Calculated properties

## C24H18N6 (P-1), (010) plane strained biaxially by +2.4%, remaining dimensions unchanged
HSE06+D3 results
mean nearest-neighbour (NN) spacing: 1.153 Å
min. H–1NN distance: 1.017 Å
longest H–neighbour distance in the first coordination sphere: 1.093 Å

## Be2Hg3S4Se (Imm2)
r2SCAN results
me*: 0.13 m0